Computed values

dissociation of adsorbed CCHCHCHC into adsorbed CCHCHCC and H on Ru(10-15)
functional: harmonic transition-state theory on optB88-vdW//rev-vdW-DF2
remark: the same calculation in rev-vdW-DF2 missed its lab check on barriers
log10(k_1/s⁻¹), forward step, T = 200 °C: 4.5
log10(k_1/s⁻¹), forward step, T = 300 °C: 6.1
log10(k_1/s⁻¹), forward step, T = 400 °C: 7.2
log10 of the backward rate constant in site⁻¹ s⁻¹ at 300 °C and unit coverages: 6.6

the reaction cyclo[CH2CH2CH2CH2CH2CH2]* → cyclo[CH2CH2CH2CH2CH2CH]* + H* on Mo(110)
functional: harmonic transition-state theory on RPBE//rev-vdW-DF2
remark: the reactant is unbound in this method, so this means little
log10(k_1/s⁻¹), forward step, T = 200 °C: 3.6
log10(k_1/s⁻¹), forward step, T = 300 °C: 5.1
log10(k_1/s⁻¹), forward step, T = 400 °C: 6.2

reaction Rh(hfac)(CO)2* → Rh(CF3C(O)CC(CF3)O)(CO)2* + H* on Rh(211), hfac: hexafluoroacetylacetonate
functional: harmonic transition-state theory on rev-vdW-DF2
remark: this method missed its lab check on barriers
log10(k_1/s⁻¹), forward step, T = 200 °C: 1.0
log10(k_1/s⁻¹), forward step, T = 300 °C: 3.1
log10(k_1/s⁻¹), forward step, T = 400 °C: 4.6
log10 of the backward rate constant in site⁻¹ s⁻¹ at 300 °C and unit coverages: 0.9
log10 of the fraction of gas-phase collisions with the surface that lead to reaction at 300 °C: 0.0

CH3CH* + O* → CH2CH* + OH* step on the (111) surface of Ir
functional: harmonic transition-state theory on optB88-vdW//rev-vdW-DF2
remark: the same calculation in rev-vdW-DF2 missed its lab check on barriers
log10(k_f/s⁻¹) at 200 °C, per site at unit coverages: 2.7
log10(k_f/s⁻¹) at 300 °C, per site at unit coverages: 4.5
log10(k_f/s⁻¹) at 400 °C, per site at unit coverages: 5.8
log10 of the backward rate constant in site⁻¹ s⁻¹ at 300 °C and unit coverages: 4.8

reaction Ti(CH3CH(CH3)O)(CH3C(CH3)O)* → Ti(CH3CH(CH3)O)* + CH3C(CH3)O* on Si-terminated C49-TiSi2(021) (axes a < c < b)
functional: harmonic transition-state theory on rev-vdW-DF2
remark: this method missed its lab check on barriers; the surface itself rearranges
log10(k_1/s⁻¹), forward step, T = 200 °C: 1.8
log10(k_1/s⁻¹), forward step, T = 300 °C: 3.7
log10(k_1/s⁻¹), forward step, T = 400 °C: 5.1
log10 of the backward rate constant in site⁻¹ s⁻¹ at 300 °C and unit coverages: 8.7

CH2CHCHCH* → CHCHCHCH* + H* on the Si-terminated tetragonal MoSi2(112) surface
functional: harmonic transition-state theory on optB88-vdW//rev-vdW-DF2
remark: the same calculation in rev-vdW-DF2 missed its lab check on barriers; the surface itself rearranges
log10(k_1/s⁻¹), forward step, T = 200 °C: -2.6
log10(k_1/s⁻¹), forward step, T = 300 °C: 0.1
log10(k_1/s⁻¹), forward step, T = 400 °C: 2.0
log10 of the backward rate constant in site⁻¹ s⁻¹ at 300 °C and unit coverages: 2.2

reaction MoCp2(NH)* → MoCp(NH)* + (Cp)* on Mo/N-terminated β-Mo2N(001)
functional: harmonic transition-state theory on rev-vdW-DF2
remark: this method missed its lab check on barriers; the program warned about an electronic state; the barrier may be far too high, as the path may not begin at the reactant's lowest pose
log10(k_1/s⁻¹), forward step, T = 200 °C: 7.3
log10(k_1/s⁻¹), forward step, T = 300 °C: 8.5
log10(k_1/s⁻¹), forward step, T = 400 °C: 9.4